| crystal | space group | case | theory | result |
|---|---|---|---|---|
| Pd5AlSb | P4/mmm | - | r²SCAN | interband contribution to ε$_2$ at 3 eV 11; interband contribution to ε$_2$ at 5 eV 6.0 |
| TaSnTe$_2$ | P$\bar{6}$m2 | - | r2SCAN+rVV10 | d$_{NN}$(Ta–Te) 2.77 Å; d$_{NN}$(Sn–Te) 3.14 Å |
| BaSnF4 | R-3m | - | r²SCAN | ΔH$_f$ -3.2 eV/atom |
| Co$_3$TaTi$_2$ | P4/mmm | - | r²SCAN | shear modulus 86.6 GPa; E 224 GPa; lateral contraction ratio ν 0.29; crystal density 9.15 g/cm3; inverse volume compressibility 179 GPa; elastic anisotropy (universal index) 0.03 |
| AgRuO3 | R-3c | - | r²SCAN | mean combined spin moment of each Ru atom and the polarization it induces 2.47 μB |
| Mg$_3$SrSi$_3$ | Cmcm | - | r²SCAN | compression modulus 57 GPa |
| Sc$_3$Li$_4$SbS$_8$ | R$\bar{3}$m | - | r²SCAN | energy separation between the two highest valence bands 1.41 eV |
| RbPO$_2$F$_2$ | Pnma | - | r²SCAN | elastic stiffness constant C$_{44}$ 10.9 GPa; elastic stiffness constant C$_{55}$ 7.0 GPa; elastic stiffness constant C$_{66}$ 12.7 GPa |
| SnAlPd$_6$Ba$_2$ | C2/m | - | r²SCAN | density of states at the Fermi level 0.34 per eV per atom |
| PtThH | P2$_1$/m | - | r²SCAN | number of electrons in occupied 6d states per Th atom 2.6; normalized first moment of the occupied Th 6d projected density of states about E$_F$ -3.57 eV; number of electrons in occupied 5f states per Th atom 0.6; normalized first moment of the occupied Th 5f projected density of states about E$_F$ -2.62 eV; number of electrons in occupied 5d states per Pt atom 8.9; normalized first moment of the occupied Pt 5d projected density of states about E$_F$ -3.63 eV |
| AuNi$_3$Y$_4$ | Pmm2 | - | r²SCAN | elastic stiffness constant C$_{11}$ 102 GPa; elastic stiffness constant C$_{12}$ 75.0 GPa; elastic stiffness constant C$_{13}$ 59.8 GPa; elastic stiffness constant C$_{22}$ 114 GPa; elastic stiffness constant C$_{23}$ 77.9 GPa; elastic stiffness constant C$_{33}$ 112 GPa |
| IrP$_3$O$_9$ | Cc | - | r²SCAN | number of electrons in occupied 5d states per Ir atom 7.0; normalized first moment of the occupied Ir 5d projected density of states about the VBM -2.00 eV; number of electrons in occupied 3p states per P atom 1.0; normalized first moment of the occupied P 3p projected density of states about the VBM -7.64 eV; number of electrons in occupied 2p states per O atom 4.8; normalized first moment of the occupied O 2p projected density of states about the VBM -5.36 eV |
| Cu$_3$Rb$_3$As$_2$ | R$\bar{3}$m | - | r2SCAN+rVV10 | calculated band gap E$_g$ 1.6 eV |
| ThGeS | I4/mmm | - | r²SCAN | mean Th Bader volume 21.0 Å^3; mean Ge Bader volume 22.3 Å^3; mean S Bader volume 24.2 Å^3 |
| Pd$_2$IrMg$_4$ | R$\bar{3}$m | - | r²SCAN | Re ε$_r$ at 633 nm wavelength -11; imaginary part of the dielectric function at 633 nm 17 |
| SrPt2In2 | C2/m | - | r²SCAN | spectral reflectance R(λ) at 450 nm 50 %; spectral reflectance R(λ) at 550 nm 62 %; spectral reflectance R(λ) at 633 nm 64 %; spectral reflectance R(λ) at 650 nm 65 % |
| MoCr$_{14}$O$_{24}$ | P$\bar{1}$ | - | r2SCAN+U | hole effective mass at 5° from the a axis 3.3 m₀; effective mass of holes at 6° to the ac-plane normal 4.8 m₀ |
| Cu$_3$SbF$_{12}$ | Im$\bar{3}$m | - | r²SCAN | compression modulus 92 GPa |
| double perovskite La2CuIrO6 | P-1 | 193Ir Mössbauer spectrum | r²SCAN | ⟨δ⟩ relative to Ir metal -0.93 mm/s |
| BiAlGa | P2$_1$/m | - | r²SCAN | abs. cross section per particle volume (small sphere in water, 400–700 nm) 9.4 μm²/μm³; abs. cross section per particle volume (small sphere in water, 700–1350 nm) 2.1 μm²/μm³ |
| YAu3Al2 | Cmmm | - | r²SCAN | interband contribution to ε$_2$ at 0.5 eV 59; interband contribution to ε$_2$ at 0.75 eV 38; interband contribution to ε$_2$ at 1 eV 19; interband contribution to ε$_2$ at 1.25 eV 13; interband contribution to ε$_2$ at 1.5 eV 13; interband contribution to ε$_2$ at 2 eV 14 |
| CuRhBa$_2$ | P6$_3$/mmc | - | r2SCAN+rVV10 | average volume per atom 35 A^3/atom |
| AuAgPt | C2/m | - | r²SCAN | width of the hyperbolic region 0.00 eV; absorptive part ε$_2$ of the interband dielectric function averaged from 800 to 2500 nm 29 |
| Rb$_2$CaPaTe$_4$ | P2/m | - | r2SCAN+rVV10 | net magnetization 0.0 μB per atom |
| PbSr$_5$S$_6$ | C2/m | - | r2SCAN+rVV10 | d$_{NN}$(Sr–S) 2.99 Å; d$_{NN}$(Pb–S) 3.01 Å |
| Ru | R$\bar{3}$m | - | r²SCAN | unscreened Drude plasma energy 7.75 eV; lowest principal unscreened plasma frequency 5.60 eV; energy of the lowest-lying plasmon 10.49 eV; quasi-static Q$_{LSPR}$ (−ε$_1$/ε$_2$) at 633 nm 0.12; solar absorptance of an opaque sample 25 %; T$_{lum}$ (film thickness 10 nm) 5 % |
| InRh$_4$Ti$_3$ | R$\bar{3}$m | - | r²SCAN | absorptive part ε$_2$ of the interband dielectric function averaged from 800 to 2500 nm 31 |
| Al$_6$YLa$_5$ | Immm | - | r²SCAN | elastic stiffness constant C$_{11}$ 107 GPa; elastic stiffness constant C$_{12}$ 44.8 GPa; elastic stiffness constant C$_{13}$ 4.6 GPa; elastic stiffness constant C$_{22}$ 74.7 GPa; elastic stiffness constant C$_{23}$ 42.3 GPa; elastic stiffness constant C$_{33}$ 114 GPa |
| Fr$_3$BrF$_2$ | Immm | - | r2SCAN+rVV10 | number of electrons in occupied 4p states per Br atom 5.8; normalized first moment of the occupied Br 4p projected density of states about the VBM -0.28 eV; number of electrons in occupied 2p states per F atom 5.8; normalized first moment of the occupied F 2p projected density of states about the VBM -0.89 eV |
| SbI$_3$Br$_2$Cl$_6$ | P$\bar{1}$ | - | r2SCAN+rVV10 | Br quadrupolar coupling constant C$_Q$ (absolute value) 641 MHz; position of the highest-frequency peak in the bromine NQR spectrum 321 MHz |
| Hf1 Rb1 Se3 | C2/m, No. 12 | - | r2SCAN+rVV10 shifted to the HSE06 gap | refractive index extrapolated to infinite wavelength 2.61; high-frequency relative permittivity 6.81; n(589 nm) 2.56; birefringence in the long-wavelength limit 0.413; birefringence Δn at 589 nm 0.680; lowest photon energy with direct absorption coefficient α$_{dir}$ ≥ 1 μm⁻¹ 1.20 eV |
| NiAs-type BaO | - | - | r2SCAN shifted to the HSE06 gap | lowest photon energy with direct absorption coefficient α$_{dir}$ ≥ 1 μm⁻¹ 3.88 eV; calculated absorption onset relative to the band gap 0.07 eV; lowest photon energy with direct absorption coefficient α$_{dir}$ ≥ 10 μm⁻¹ 4.97 eV; absorption coefficient at 589 nm from direct transitions 0.00 per μm; maximum theoretical PV efficiency for a 0.5-micrometer-thick absorber (direct absorption only) 0.1 % |